First-principles data

## AlV2C [No. 194], manganese interstitial
r2SCAN results
remark: not checked against measurements
E_sol(Mn) vs. bulk Mn: 3.50 eV

## WC [No. 187], gallium diffusion by exchange with a vacancy, on the C sublattice, in a pair with one C vacancy
PBEsol on r2SCAN geometries results
remark: the same calculation in r2SCAN missed its lab check
Ea for diffusion at constant cv: 2.77 eV

## amorphous Ga-Zn-O with Ga:Zn = 5:1, hydroxyl's O at interstitial H (charge +1)
LAK on r2SCAN geometries results
remark: such values missed their lab check; a learned potential made the glass; some sites include a lasting rearrangement of the glass
¹⁷O NMR quadrupolar coupling magnitude abs(C_Q), averaged over 33 sites: 6.43 MHz
33-site minimum of the magnitude of C_Q = eQV_zz/h for O-17: 3.81 MHz
maximum magnitude of the ¹⁷O quadrupolar coupling constant C_Q over 33 sites: 8.06 MHz
¹⁷O C_Q magnitude std. dev. (1σ, 33 sites): 1.00 MHz
magnitude of the ¹⁷O quadrupole coupling constant C_Q (e²qQ/h), mean of 24 sites bonded to 2 Ga: 6.53 MHz
site-averaged magnitude of C_Q for ¹⁷O coordinated to 2 Ga and 1 Zn (3 sites): 6.76 MHz

## amorphous multicomponent oxide with In, Ga and Zn cations in a mole ratio of 1:1:4, Zn atom (bonded to 4 O; 3.08 Å from the defect) at interstitial H (charge -1; as H on metal; nearest metals Zn at 1.6 Å, Zn at 1.7 Å, In at 2.9 Å, In at 2.9 Å and Zn at 3.0 Å)
r2SCAN results
remark: not checked against measurements; a learned potential made the glass; usually not the lowest form at this charge; without the cell's charged background, about 0.2 eV higher per unit of positive charge; with the core hole its sign may differ
Zn 1s binding energy shift without final-state effects, relative to the Zn average in the defect-free film: -0.06 eV
Zn 1s binding energy shift without final-state effects, relative to the same atom in the absence of the defect: 0.03 eV

## amorphous form of InGaZnO4, O atom (bonded to 2 In and 1 Ga; to 3 In and 1 Ga without the defect; 3.57 Å from the defect) at interstitial H (charge +1; as a hydroxyl; nearest metals Ga at 2.3 Å, In at 2.5 Å, Zn at 2.5 Å, In at 2.8 Å and In at 3.4 Å)
HSE06 on r2SCAN geometries results
remark: such values missed their lab check; a learned potential made the glass; includes a lasting rearrangement of the glass
¹⁷O quadrupole coupling C_Q (eQV_zz/h): 3.72 MHz

## bond scission of adsorbed Ni(C2H4)Cl that gives NiCl* and C2H4* on the Al-terminated (10-11) surface of Ni2Al3
RPBE//rev-vdW-DF2 results
remark: this method puts whole depositions too far uphill; a bond is so stretched that an adsorbate may be little more than its pieces
energy change of the surface reaction, each species adsorbed on its own: -0.52 eV

## rutile TiO2 [No. 136], osmium at the titanium position, N↑ − N↓ equivalent to 3 μB at q = +1 and 2 μB at q = 0
DD-r2SCAN results
remark: depends on the cell's size; such values missed their lab check
ΔE_rel at q = +1, initial geometry q = 0: 0.92 eV
Huang–Rhys factor in charge state +1, starting from the geometry of charge state 0: 20
accepting-mode phonon energy ħΩ for charge state +1, along the +1/0 configuration coordinate: 38 meV
ΔE_rel at q = 0, initial geometry q = +1: 0.81 eV
Huang–Rhys factor in charge state 0, starting from the geometry of charge state +1: 18
accepting-mode phonon energy ħΩ for charge state 0, along the +1/0 configuration coordinate: 35 meV

## cubic diamond (C), substitutional titanium dopant, N↑ − N↓ equivalent to 0 μB at q = 0 and 1 μB at q = -1
r2SCAN + one-dimensional multiphonon theory with HSE06 coupling results
remark: the carrier changes its orbital on the way; from an extrapolated curve; depends on where the coupling is taken; such values missed their lab check badly, and real capture can be far faster
electron capture cross-section σn at room temperature via direct multiphonon emission, defect charge q = 0 before capture: 1.8e-14 cm²

## gas-phase dissociative electron attachment e⁻ + GeMe3(NSi2H6) → GeMe3⁻ + NSi2H6
CCSD(T)//ωB97X-D3(BJ) results
remark: not checked against measurements
thermodynamic threshold (T = 0 K): 3.06 eV

## freestanding (111)-oriented monoclinic Hf0.5Zr0.5O2 (P21/c) thin film with a thickness of 6 cation layers, Hf and Zr in alternate planes, bare, doped with 1 Ti for Hf per 49 Å² cell, dopants in the second cation layer
r2SCAN on r2SCAN+rVV10 geometries results
remark: the same calculation in r2SCAN+rVV10 missed its lab check
segregation energy ΔE_seg with respect to the slab's middle layers (negative values favour segregation): -0.165 eV per Ti

## amorphous In-Ga oxide (In:Ga = 1:5), O atom (bonded to 3 Ga; 3.37 Å from the defect) at interstitial H (charge -1; as a hydroxyl; nearest metals Ga at 2.5 Å, In at 2.7 Å, Ga at 2.7 Å, Ga at 2.9 Å and Ga at 2.9 Å)
HSE06 on r2SCAN geometries results
remark: such values missed their lab check; a learned potential made the glass; metals trap two of the electrons, and in HSE06 such forms are almost never as stable as charge +1
¹⁷O quadrupole coupling C_Q (eQV_zz/h): 6.49 MHz

## neutral aqueous hydrolysis of SiH(SiH3)(OH)-H (a molecular model of silicon) at the Si–H bond, neat H₂O, associative path, 3 added explicit H₂O
LC-ωPBE-D3(BJ)/SMD//B3LYP-D4 results
remark: this method missed its lab check; the change with temperature is unreliable
per-bond log10 TST rate (rate in s⁻¹) in water alone at T = 80 °C: -4.3
per-bond log10 TST rate (rate in s⁻¹) in water alone at T = 160 °C: -2.7